| crystal | theory | work of separation W_sep [J/m2] | shortest interfacial contact distance [Å] | interfacial dipole shift [eV] |
|---|---|---|---|---|
| P63/mmc Li3P(10-11) on P63mc ZnO(10-10) | r²SCAN+rVV10 | 1.53 | 1.86 | -1.68 |
| Fddd Ag2SeO4(001) on P-3m1 Ba3MgNb2O9(0001) | r²SCAN+rVV10 | 0.621 | 2.02 | 1.58 |